Computed values

Within DFT-HSE06, a substitutional zinc impurity at the silver site in monoclinic disilver carbonate (1 out of 12) is found to have a theoretical max. energy gap near EF of 1.530 eV and a theoretical ε(lowest unoccupied) − ε(highest occupied) of 0.000 eV. When undoped Ag2CO3 (monoclinic, P21/m) is measured, the band gap is 2.5 eV. Within r²SCAN+SOC, a substitutional lead impurity at the indium site (site 2 of 3) in monoclinic In3Al2N3P2 in Cm, monoclinic (1 out of 9) (remark: doubtful: it includes the strain energy of another functional's geometry) is found to have a substitution energy E_sub of 2.19 eV. Within PET-OMat-S (machine-learned potential), a substitutional magnesium impurity at the aluminum site in D0c Pt3Al (1 out of 8) is found to have a substitution energy E_sub of 0.50 eV. Fe substituting for Co (next to 9 Co and 3 Cu) in Co4Ag5Cu3 in P3m1 (25% Fe) was studied in PBEsol+DMFT, where its max. long-lived d moment (PM state) equals 2.224 μB and its largest instantaneous d-shell moment m_inst equals 2.594 μB.